DFT results

Formula  Space group  Functional  Result
Ta3VMo2  No. 123  r2SCAN  small-sphere absorption in water over the 400–700 nm range 12 μm²/μm³; small-sphere absorption in water over the 700–1350 nm range 4.4 μm²/μm³
AgCuHgGeS4  No. 82  HSE06  calculated minimum direct band gap 1.04 eV; calculated band gap with SOC 1.03 eV; calculated smallest direct gap including spin–orbit coupling (SOC) 1.03 eV
NaBC4O8  Cmcm  r2SCAN  E_above_hull 82 meV/atom; atomization energy per atom 5.84 eV atom⁻¹; mass density 2.15 g cm⁻³
Rb4PbNp3O12  No. 229  r2SCAN  electron band mass 3.10 m0